Computed values

compound  space group  method  remark  theoretical bandgap energy [eV]
KMoNaO$_4$  Pnma, no. 62  HSE06  -  6.36
AsCl$_5$  P4/nmm, no. 129  r²SCAN+rVV10  -  1.84
Mg$_7$Mn$_6$NiO$_{14}$  R-3, no. 148  HSE06  -  3.67
BaO$_9$Sr$_2$Tc$_3$  I4/mmm, no. 139  HSEsol  -  2.68
CsLiAu2  I-42d  HSE06  -  1.83
Fe$_2$O$_5$P  C2/c, no. 15  HSE06  -  0.83
Al$_7$In$_5$O$_{18}$  Cm, no. 8  HSE06  -  4.58
PtSe$_4$Y$_2$  C2/m, no. 12  r²SCAN+rVV10  -  0.85
Fe$_2$Mg$_5$O$_8$  P-3m1, no. 164  HSE06  -  3.03
OS$_4$SnSr$_3$  I-43m, no. 217  r2SCAN  -  1.55
HfLi$_2$Lu$_3$NO$_{11}$Ta$_2$  P1, no. 1  an optimally tuned hybrid with spin-orbit coupling  -  5.47
BaMoN$_4$Zn$_2$  Pmn2$_1$, no. 31  r2SCAN  -  1.90
Ag$_2$Ba$_4$Bi$_2$PbTe$_6$  R-3m, no. 166  r²SCAN+rVV10  without spin-orbit coupling  0.00
S$_5$SnVY  P2$_1$, no. 4  r²SCAN+rVV10  -  0.40
H$_2$Si$_6$CO$_{11}$  Cm, no. 8  r²SCAN+rVV10  -  6.25
AuGaHfO3  Pbca  r2SCAN  -  0.00